First-principles data

## RhNi3Sm4 (Pmm2, No. 25)
r²SCAN results
bulk modulus B: 77 GPa

## InSiS3 (P1, No. 1)
r²SCAN+rVV10 results
bulk modulus B: 28 GPa